First-principles data

PBEsol run on tetragonal Heusler FeRh₂Sn, V_Fe[0] defect, pure-element reservoirs, 32-atom supercell finished: E_f = 0.50 eV
TM run on Nb₂MoCN₂ (P3m1), N_C[0] defect, pure-element reservoirs, 24-atom supercell (remark: doubtful: it includes the strain energy of another functional's geometry) finished: E_f = -1.05 eV
r²SCAN run on Ta₃Ni (Pm3̄n), V_Ni[0] defect, supercell of 32 atoms, under nickel-rich conditions finished: E_f = 3.82 eV
WC run on CdZn₅S₅Se (Cm), V_S[0] defect (site 4 of 5), pure-element reservoirs, 36-atom supercell (remark: doubtful: it includes the strain energy of another functional's geometry) finished: E_f = 4.04 eV
HSE06 run on Zr₃N₂ (R3m), V_N[0] defect (site 1 of 2), supercell of 35 atoms, under nitrogen-rich conditions (remark: doubtful: it includes the strain energy of another functional's geometry) finished: E_f = 3.05 eV
optB88-vdW run on Sr₃MgP (Pm3̄m), Mg_Sr[0] defect, pure-element reservoirs, 40-atom supercell finished: E_f = 1.07 eV
HSE06 run on Cd2Zn3Te5 (R3m), neutral Cd vacancy (site 1 of 2), 40-atom cell, from the pure elements (remark: doubtful: it includes the strain energy of another functional's geometry) finished: E_f = 3.13 eV
PET-OMAD-S (machine-learned potential) run on CaMg₆Y (P4/mmm), Y_Ca[0] defect, pure-element reservoirs, 32-atom supercell finished: E_f = -0.16 eV
TM run on MgCd₃Zn₂O₆ (Cm), Hᵢ[0] defect, pure-element reservoirs, 24-atom supercell (remark: doubtful: it includes the strain energy of another functional's geometry) finished: E_f = 0.11 eV
HSE06 run on VCuGa₂ (P4/mmm), v_Ga[0] defect, pure-element reservoirs, 32-atom supercell (remark: doubtful: it includes the strain energy of another functional's geometry) finished: E_f = 2.08 eV
LDA run on BaMg₃La₂ (P4/mmm), V_La[0] defect, pure-element reservoirs, 24-atom supercell (remark: doubtful: it includes the strain energy of another functional's geometry) finished: E_f = 1.81 eV
r2SCAN+rVV10 run on LaNi₈P₂ (C2/m), V_Ni[0] defect (next to 9 Ni and 2 P), pure-element reservoirs, 33-atom supercell finished: E_f = 1.25 eV
HSE06 run on CaCo6Sb4 (P-6m2), neutral Co vacancy (11-fold site), 33-atom cell, from the pure elements (remark: doubtful: it includes the strain energy of another functional's geometry) finished: E_f = 0.43 eV
HSE06 run on PtNiCu6 (C2/m), neutral Pt-on-Cu antisite (next to 8 Cu, 1 Ni and 3 Pt), 32-atom cell, from the pure elements (remark: doubtful: it includes the strain energy of another functional's geometry) finished: E_f = 0.09 eV
rVV10 run on Ga₈Se₃S₅ (P3m1), Se_S[0] defect (site 3 of 5), pure-element reservoirs, 48-atom supercell finished: E_f = 0.36 eV
HSE06 run on NbW4AlN6 (P3m1), neutral N vacancy (site 2 of 6), 48-atom cell, from the pure elements (remark: doubtful: it includes the strain energy of another functional's geometry) finished: E_f = 0.52 eV